Calculations on LaLuBi$_2$ (P4/mmm) with HSE06 hybrid DFT yield a calculated bandgap energy of 0.00 eV. With HSE06 hybrid DFT, we obtain for LiNbIrAl (P-42m) (-1.6% biaxial strain in the (100) plane) a calculated bandgap energy of 0.00 eV. Calculations on Na$_2$MgHgF$_6$ (R3) (ordered R3 structure with 100% unlike-atom pairs) with B3LYP yield a calculated bandgap energy of 5.20 eV. Measurements on unstrained TaSe2 (phase not stated) find a band gap of 0 eV (a metal, no gap). Calculations on 6R-tantalum diselenide (R3m) (+1% isotropic strain within the (0001) plane) with HSEsol yield a calculated bandgap energy of 0.00 eV. With HSE06 hybrid DFT, we obtain for As$_3$NbO$_7$ (C222$_1$) a calculated bandgap energy of 1.15 eV. Calculations on C$_4$H$_7$BrClNS$_2$ (Cc) (under an applied pressure of 2 GPa) with HSE06+D3 yield a calculated bandgap energy of 3.58 eV. Calculations on Mg$_6$Ni$_2$Ag (P$\bar{3}$m1) with HSE12s yield a calculated bandgap energy of 0.00 eV. Calculations on KScTe$_4$ (P4/nbm) (at the lattice parameters of KGdTe$_4$) with MGGAC yield a calculated bandgap energy of 0.53 eV. Calculations on CdSnAsP (C2) with r2SCAN meta-GGA yield a calculated bandgap energy of 0.00 eV. Calculations on Al$_2$GaSe$_3$ (C2/m) with rev-vdW-DF2 yield a calculated bandgap energy of 1.39 eV. With mTASK, we obtain for Ni$_4$Ag$_5$ (I4/mmm) (at the lattice parameters of Ni$_4$Cu$_5$) a calculated bandgap energy of 0.00 eV. Calculations on SrAuO$_2$ (C2/m) (under uniaxial strain of -1% in the [010] direction) with GW (G0W0 from LDA) yield a calculated bandgap energy of 3.06 eV.